With TASK on r2SCAN geometries, we obtain for InAs (F-43m) with Zr on 3.12% of the In sites (5.6×10²⁰ cm⁻³) (periodic array of neutral dopants, at the undoped r2SCAN+rVV10 lattice, site symmetry 222, no spin-orbit coupling) (remark: not checked against measurements; another form is close in energy, and other methods may prefer it; dopant states pin the Fermi level, so the carrier count is an estimate) a mean energy of the lowest Zr d resonance in the majority spin channel of the conduction band relative to the VBM of 1.21 eV, an Ed,min − EV for the lowest majority-spin Zr d level in the conduction band of 1.18 eV, a top of the lowest spin-majority Zr d-derived band in the CB, measured from the VBM of 1.27 eV, a degree of filling of the lowest majority-spin zirconium d impurity level in the conduction band of 92 % and a zirconium share of the lowest majority-spin Zr d band in the conduction band of 69 %.
Calculations on a shorted parallel-plate capacitor made of (0001)-oriented WZ Zn0.67Mg0.33O and (001)-oriented, aluminum-terminated RuAl electrodes (single-domain ordered alloy film of 8 cation planes, less abundant cation in zigzag chains, atomically sharp contacts to CsCl-type RuAl strained to the film) with PBEsol on r2SCAN+rVV10 geometries (remark: not checked against measurements; the electrode is strained by up to 5.9%; sensitive to the k-mesh; carriers spilled into the film in r2SCAN+rVV10, so barriers and fields reflect a pinned band edge, not the interface) yield an out-of-plane electric field Ez inside the film (negative if antiparallel to P) of -1.7 MV/cm.
With transition-state theory on PBEsol with r2SCAN+rVV10's prefactor, we obtain for a single Cu adatom on Al(111) with Mg in a quarter of its top layer (remark: not checked against measurements; the added element's arrangement is assumed) a rate constant k_hop(25 °C) per path, easiest direction of 73 s⁻¹, a rate constant k_hop(100 °C) per path, easiest direction of 10000 s⁻¹, a rate constant k_hop(250 °C) per path, easiest direction of 2.9e+06 s⁻¹ and a rate constant k_hop(400 °C) per path, easiest direction of 6.7e+07 s⁻¹.
With ωB97M-V//ωB97X-D3(BJ), we obtain for the gas-phase dissociation Hf(SiH3)(NMe2)3⁺ → Hf(SiH3)(NMe2)2⁺ + NMe2 (remark: not checked against measurements) a dissociation energy D_0 of 2.59 eV.
Calculations on a Cl atom (bonded to 3 Mo of the surface; one of 3 alike) of reacted NbCl5 (split into Cl2Nb (on Mo) and 3 × Cl (on Mo)) on bare Mo(110) (coverage 0.89 per nm²) with r2SCAN ΔSCF on r2SCAN+rVV10 geometries (remark: its lab check passed, but had no case like this; other products may be lower) yield a Cl 2p3/2 BE (vs. EF, one-point calibration to experiment) of 199.40 eV.
With HSE06 at r2SCAN's lattice, we obtain for the oxygen vacancy neighboring a hydrogen interstitial defect in cubic Sc2O3 (C1 geometry, q = +1) (remark: the H fills the vacancy) an average distance between the defect H atom and 4 neighboring Sc atoms of 2.226 Å.
With PBEsol on r2SCAN+rVV10 geometries, we obtain for a shorted capacitor of polar (Pca21) Hf0.5Zr0.5O2 (111) between Pt(111) electrodes (6 cation planes thick, ordered alloy, fcc Pt strained to fit the film, abrupt single-domain model, polarization counted from cubic fluorite, with 1 O removed for each outermost cation at its top interface, polarized away from the top interface) (remark: not checked against measurements) an out-of-plane electric field Ez inside the film (negative if antiparallel to P) of 4.5 MV/cm.
Calculations on B on C's site next to interstitial H in C (space group Fd-3m) (net spin 0 μB at charge 0 and 1 μB at charge -1) with DD-r2SCAN (remark: the pair isn't bound at some charges; such values missed their lab check) yield a Franck–Condon shift dFC in charge state 0, from the geometry of charge state -1 of 1.56 eV.
Calculations on an yttrium-on-calcium substitution neighboring the fluorine vacancy in fluorite CaF2 (ground-state structure at each charge state q) with r²SCAN (remark: not checked against measurements) yield a relaxation volume for q = -1, EF at the VBM of 8.9 Å^3 and a relaxation volume in charge state -1 with the Fermi level at the conduction band minimum of -1.9 Å^3.
Calculations on the reaction Si-O + CH3OH → Si-OCH3 + H-O of one molecule with one Si-O bond in amorphous SiO2 with one OH group per six Si atoms (Si36O75H6 model) (for one representative 1.61 Å Si–O bond, attacked Si coordinated by 4 O, leaving O by 2 Si, Si–O–Si angle 156°) with PBE0-D3(BJ) on r2SCAN+rVV10 geometries (remark: not checked against measurements; the glass is a bond-switching model) yield an E(pre-reaction complex) − E(empty glass) − E(free molecule) of -0.42 eV.
Calculations on the Ni adatom on freestanding monolayer 2H-WS2 under 2% biaxial tensile strain with HSE06 (remark: a hybrid suits the metal reservoir poorly; not checked against measurements) yield a formation energy for charge state q = 0, with μ_Ni from face-centered cubic Ni of 1.64 eV.
With LAK on r2SCAN geometries, we obtain for an O atom (bonded to 4 In; 3.59 Å from the defect) at an O vacancy holding two H (charge +2; as one H on metal and a hydroxyl; the missing O was bonded to 2 In and 1 Zn; nearest metals Zn at 1.9 Å, In at 2.3 Å, In at 2.5 Å, Zn at 2.7 Å and In at 3.4 Å) in amorphous ternary oxide containing indium and zinc in a mole ratio of 5 to 1 (remark: such values missed their lab check; a learned potential made the glass) a ¹⁷O quadrupolar coupling constant C_Q of 3.19 MHz.